Simulation summary

According to r2SCAN, C on P's site next to P on In's site in zinc-blende InP in F-43m (charge -1) has an atoms-in-molecules (AIM) charge of one phosphorus atom 5.4 Å from the defect's center of -0.83 e.